Simulation summary

Q: What does r2SCAN give for hexagonal Y3CuSnS7 [P63]?
A: The electronic permittivity is 7.07, the ionic permittivity is 8.34, the refractive index is 2.66, the birefringence is 0.016, the reflectance below the gap is 0.206 and the electronic polarisability is 41.0 Å³ per formula unit.

Q: What does r2SCAN+U and r2SCAN+U+rVV10 give for CdI2-type nickel dioxide?
A: The electronic permittivity is 9.81, the ionic permittivity is 2.98, the refractive index is 3.13, the birefringence is 1.509, the reflectance below the gap is 0.266 and the electronic polarisability is 5.15 Å³ per formula unit.

Experiment gives CdF2 (Fm-3m) an electronic permittivity of 2.4 (fluorite, 80 K) and a refractive index of 1.56 (at 589 nm, 298 K).
Task: estimate the r2SCAN result for cubic cadmium fluoride.
Answer: electronic permittivity 2.65, ionic permittivity 5.25, refractive index 1.63, birefringence 0.000, reflectance below the gap 0.057 and electronic polarisability 3.31 Å³ per formula unit

Q: What does HSE06 give for Ag3(PF6)F2 [C222]?
A: The electronic permittivity is 2.32, the refractive index is 1.52, the birefringence is 0.035, the reflectance below the gap is 0.043 and the electronic polarisability is 13.1 Å³ per formula unit.

Q: What does r2SCAN and r2SCAN+rVV10 give for monoclinic BaSr2CaS4 [P2/m]?
A: The electronic permittivity is 4.43, the ionic permittivity is 7.76, the refractive index is 2.10, the birefringence is 0.004, the reflectance below the gap is 0.127 and the electronic polarisability is 28.1 Å³ per formula unit.

Q: What does HSE06 give for monoclinic KLYF [P21/c]?
A: The electronic permittivity is 2.08, the refractive index is 1.44, the birefringence is 0.013, the reflectance below the gap is 0.033 and the electronic polarisability is 6.83 Å³ per formula unit.

Task: estimate the HSE06 result for Pr2CoTiO6 [P21/c].
Answer: electronic permittivity 4.80, refractive index 2.19, birefringence 0.027, reflectance below the gap 0.139 and electronic polarisability 16.3 Å³ per formula unit

Task: estimate the HSE06 result for tetragonal PdSb2O6 [P42/mnm].
Answer: electronic permittivity 4.78, refractive index 2.19, birefringence 0.076, reflectance below the gap 0.139 and electronic polarisability 14.3 Å³ per formula unit

Q: What does r2SCAN give for hexagonal K3Nb3Si2O13 [P-62c] (remark: has imaginary modes)?
A: The electronic permittivity is 4.13, the refractive index is 2.03, the birefringence is 0.197, the reflectance below the gap is 0.116, the electronic polarisability is 34.4 Å³ per formula unit and the highest polar longitudinal frequency is 1151 cm-1.

When CaWO4 (scheelite, I41/a) is measured, the electronic permittivity is 3.65 (in the basal plane) and the size of the birefringence is 0.016 (single crystal, at 589 nm). When CaWO4 (tetragonal, I41/a) is measured, the refractive index is 1.92 (anisotropic).
Q: What does HSE06 give for monoclinic calcium tungstate [P2/c]?
A: The electronic permittivity is 3.72, the refractive index is 1.93, the birefringence is 0.072, the reflectance below the gap is 0.101 and the electronic polarisability is 8.66 Å³ per formula unit.

Q: What does HSE06 give for triclinic Ag2CdZn3Ga2S8 [P1]?
A: The electronic permittivity is 5.38, the refractive index is 2.32, the birefringence is 0.029, the reflectance below the gap is 0.158 and the electronic polarisability is 48.1 Å³ per formula unit.

Task: estimate the HSE06 result for rhombohedral Rb2Sr(SeO4)2 [R-3m].
Answer: electronic permittivity 2.61, refractive index 1.62, birefringence 0.019, reflectance below the gap 0.055 and electronic polarisability 17.6 Å³ per formula unit

Q: What does HSE06 give for GeWF6 [R-3]?
A: The electronic permittivity is 2.78, the refractive index is 1.67, the birefringence is 0.057, the reflectance below the gap is 0.063 and the electronic polarisability is 10.7 Å³ per formula unit.

Q: What does r2SCAN give for layered perovskite K2La2Ti3O10?
A: The electronic permittivity is 4.59, the refractive index is 2.14, the birefringence is 0.158, the reflectance below the gap is 0.132, the electronic polarisability is 29.1 Å³ per formula unit and the highest polar longitudinal frequency is 884 cm-1.

Q: What does HSE06 give for tetragonal Sr2Fe2OS2F2 [I4/mmm]?
A: The electronic permittivity is 4.34, the refractive index is 2.08, the birefringence is 0.242, the reflectance below the gap is 0.123 and the electronic polarisability is 18.3 Å³ per formula unit.

Q: What does r2SCAN give for monoclinic KHAs2O6 [P21/c]?
A: The electronic permittivity is 2.73, the ionic permittivity is 3.90, the refractive index is 1.65, the birefringence is 0.055, the reflectance below the gap is 0.061 and the electronic polarisability is 11.7 Å³ per formula unit.

Task: estimate the HSE06 result for tetragonal magnesium indium telluride [I-4].
Answer: electronic permittivity 7.29, refractive index 2.70, birefringence 0.033, reflectance below the gap 0.211 and electronic polarisability 39.8 Å³ per formula unit

Task: estimate the r2SCAN+U and HSE06 result for cubic Ba2CrSbO6 [Fm-3m].
Answer: electronic permittivity 4.39, ionic permittivity 12.4, refractive index 2.09, birefringence 0.000, reflectance below the gap 0.125 and electronic polarisability 16.6 Å³ per formula unit

Task: estimate the HSE06 result for rhombohedral SrCaF4 [R-3m].
Answer: electronic permittivity 2.11, refractive index 1.45, birefringence 0.002, reflectance below the gap 0.034 and electronic polarisability 5.73 Å³ per formula unit

Task: estimate the r2SCAN result for tetragonal NaMgAs [P4/nmm].
Answer: electronic permittivity 6.67, ionic permittivity 9.28, refractive index 2.58, birefringence 0.256, reflectance below the gap 0.195 and electronic polarisability 10.7 Å³ per formula unit

Q: What does HSE06 give for melilite-type Ba2CuGe2O7?
A: The electronic permittivity is 3.10, the refractive index is 1.76, the birefringence is 0.045, the reflectance below the gap is 0.076 and the electronic polarisability is 19.3 Å³ per formula unit.

Task: estimate the r2SCAN and r2SCAN+rVV10 result for orthorhombic C12H6N2O4Pb [Pmn21].
Answer: electronic permittivity 3.71, ionic permittivity 3.40, refractive index 1.93, birefringence 0.609, reflectance below the gap 0.100 and electronic polarisability 29.1 Å³ per formula unit

Q: What does HSE06 give for monoclinic BaAg2IrF8 [P2/m]?
A: The electronic permittivity is 2.69, the refractive index is 1.64, the birefringence is 0.067, the reflectance below the gap is 0.059 and the electronic polarisability is 16.2 Å³ per formula unit.

Task: estimate the r2SCAN result for orthorhombic CuInZrSe3 [Cmcm].
Answer: electronic permittivity 13.9, ionic permittivity 48.5, refractive index 3.73, birefringence 0.396, reflectance below the gap 0.333 and electronic polarisability 27.2 Å³ per formula unit